DFT results

LaGeS₃ (space group P2₁/c), start: r²SCAN / G0W0@r2SCAN / smallest vertical gap minus band gap by single-shot GW on r2SCAN orbitals: 0.42 eV